Crystal; System; Method; Remark; Result
added bromine atom in amorphous WSi₂; ensemble average over cells, no zero-point contribution; RPBE on rescaled r2SCAN geometries; "not checked against measurements; leaves out a cell with no converged saddle; for H in metallic glasses such barriers are mostly above the measured ones; a learned potential made the glass"; activation energy of permeation (per atom, from Br2 gas) 5.21 eV
added fluorine atom in amorphous Ti₃₇Al₂₇C₃₆; in one cell, at the highest saddle of the easiest endless path, with nearby atoms Al 1.73, Ti 2.01, Al 2.54 Å away, without zero-point energy; r²SCAN; "not checked against measurements; a cell of the glass isn't fully settled; the settled glass's own saddles weren't calculated, which makes the barrier unsure; for H in metallic glasses such barriers are mostly above the measured ones; a learned potential made the glass"; activation energy of permeation (per atom, from F2 gas) -2.58 eV
added helium atom in amorphous Ta₃₆Si₁₄N₅₀; in one cell, at the highest saddle of the easiest endless path, with nearby atoms Si 1.85, N 1.93, N 2.03, Si 2.11, Ta 2.63, Ta 2.69 Å away, without zero-point energy; PBEsol on rescaled r2SCAN geometries; "not checked against measurements; for H in metallic glasses such barriers are mostly above the measured ones; a learned potential made the glass"; activation energy of permeation (per atom, from He gas) 2.51 eV
added carbon atom in amorphous Ir₄₅Ta₅₅; ensemble average over cells, no zero-point contribution; RPBE on rescaled r2SCAN geometries; "not checked against measurements; for H in metallic glasses such barriers are mostly above the measured ones; a learned potential made the glass"; "activation energy of permeation (per atom, from diamond) 1.26 eV; activation energy of diffusion 2.62 eV"